formula; space group; theory; result
Pa(HPO3)2; #164; r2SCAN+rVV10; magnetization 0.077 T
V-Mn-Rh-Ir compound VMnRhIr; #47; r2SCAN; "magnetization 0.46 T; spin polarisation P(E_F) -31 %"
CrTi(PO4)3; #1; r2SCAN+U; magnetization 0.053 T
calcium chromium fluoride Ca2CrF6; #136; r2SCAN+U; magnetization 0.35 T
Y-Sc-Ag compound Y2ScAg; #123; r2SCAN; "magnetization 0.25 T; spin polarisation P(E_F) 33 %"
inverse Heusler TiFe2Co; -; r2SCAN; "magnetization 1.20 T; spin polarisation P(E_F) 22 %"
lanthanum tin phosphide La4SnP2; #122; r2SCAN+rVV10; "magnetization 0.015 T; spin polarisation P(E_F) -3 %"
bismuth uranium nitride BiU2N2; #139; r2SCAN; "magnetization 0.37 T; spin polarisation P(E_F) 68 %"